When the (01-12) facet of PbCdF6 in R-3 is calculated with r2SCAN, the adsorption energy of CO by the try's functional is -0.39 eV.